{"formula": "surface-fluorinated monoclinic HfO2(-111) (F areal density 18.3 nm⁻²)", "case": "recoil ejection of HfF from the surface, kick along the outward normal to the group HfF as a whole with ligands that it shared with its neighbours, which has 3 Hf-O, 3 Hf-F and 1 F-Hf bonds to the surface and whose Hf lies 2.23 Å below the highest atom, 1.31 nm² cell at 0 K, one trajectory after a recoil of 22.28 eV, the departing fragment being the kicked atoms with any ligands that hung on them, less any that have broken away", "xc": "r²SCAN molecular dynamics", "height gained by the departing fragment at t = 262.76 fs [angstrom]": 6.54}
{"formula": "initially bare α-quartz SiO2(0001), closed by siloxane bridges, then modified (added HF: 4.9 per nm²)", "case": "recoil ejection of Si(OH)2 from the surface, kick along the outward normal to the group Si(OH)2 as a whole, which has 2 Si-O bonds to the surface and whose Si lies 1.32 Å below the highest atom, 1.44 nm² cell at 0 K, one trajectory after a recoil of 19.47 eV, the departing fragment being the kicked atoms with any ligands that hung on them, less any that have broken away", "xc": "r²SCAN molecular dynamics", "height gained by the departing fragment at t = 6.94 fs [angstrom]": 0.53, "height gained by the departing fragment at t = 14.11 fs [angstrom]": 1.01, "height gained by the departing fragment at t = 23.1 fs [angstrom]": 1.52, "height gained by the departing fragment at t = 34.56 fs [angstrom]": 2.01, "height gained by the departing fragment at t = 54.28 fs [angstrom]": 2.50, "height gained by the departing fragment at t = 81.61 fs [angstrom]": 3.01}